Simulation summary

At the transition-state theory on optB88-vdW//r2SCAN+rVV10 level, HfCl4 adsorbed on a full inhibitor layer of aniline (bound by aniline → C6H6N* + H*; 1.7 per nm²) on bare amorphous HfO2 (1.19 nm² cell, gas at 10 Pa) (remark: not checked against measurements; one patch of a glass that a learned potential made; with estimated vibrations) shows a log10(equilibrium coverage) of the molecularly adsorbed species at 250 °C, as a fraction of sites and with reactions neglected of 0.0.

According to transition-state theory on r2SCAN+rVV10, (1,3-cyclohexadiene)(p-cymene)ruthenium adsorbed on a full inhibitor layer of bis(dimethylamino)dimethylsilane (bound by SiMe2(NMe2)2 → SiC4H12N* + C2H6N*; 1.1 per nm²), less one molecule per cell, on clean TiN(100) surface (1.78 nm² surface unit cell, gas-phase pressure of 10 Pa) (remark: not checked against measurements; with estimated vibrations) has a log10(equilibrium coverage) of the molecularly adsorbed species at 250 °C, as a fraction of sites and with reactions neglected of -2.8.

At the transition-state theory on optB88-vdW//r2SCAN+rVV10 level, HfCl4 adsorbed on a full inhibitor layer of (dimethylamino)dimethyl(octyl)silane (bound by SiMe2(nOct)(NMe2) + H* → SiC10H23* + C2H7N; 2.8 per nm²), less one molecule per cell, on amorphous SiO<sub>2</sub> with 4.1 OH/nm² (1.45 nm² surface unit cell, gas-phase pressure of 10 Pa) (remark: not checked against measurements; one patch of a glass that a learned potential made; the reference layer relaxed to a lower form; the slab has a lower form; with estimated vibrations) shows a log10(equilibrium coverage) of the molecularly adsorbed species at 250 °C, as a fraction of sites and with reactions neglected of -4.2.

At the transition-state theory on r2SCAN+rVV10 level, HfCl4 adsorbed on a full inhibitor layer of (dimethylamino)trimethylsilane (bound by SiMe3(NMe2) → SiC3H9* + C2H6N*; 1.2 per nm²), less one molecule per cell, on W(110), with half a layer of O in threefold hollows (2×1) (1.70 nm² cell, gas at 10 Pa) (remark: not checked against measurements; with estimated vibrations) shows a log10(equilibrium coverage) of the molecularly adsorbed species at 250 °C, as a fraction of sites and with reactions neglected of 0.0.